Computed values

compound & symmetry & system & method & number of unpaired electrons (q = +4) & number of unpaired electrons (q = +2) & number of unpaired electrons (q = +1) & number of unpaired electrons (q = 0) & number of unpaired electrons (q = -2) \\
\hline
BaTiO3 & C222_1, no. 20 & C substitutional on O (C_O), multiplicity 8, Wyckoff letter c, fractional position 0.0, 0.16, 0.92 & r2SCAN with HSE06 band edges & 0.00 & 0.00 & 1 & 0.00 & 0.00 \\